Simulation summary

[HSE06] As7 Cs2 Li1 in P2_1, no. 4: calculated VBM–CBM gap = 2.14 eV
[HSE06] Cs2TlBiBr6 in Fm-3m: calculated VBM–CBM gap = 1.90 eV
[r2SCAN] Cd3 Cl2 Cu2 O4 in I4/mmm, no. 139: calculated VBM–CBM gap = 0.37 eV
[HSE06] Cl1 I1 Pd1 in P-1, no. 2: calculated VBM–CBM gap = 1.56 eV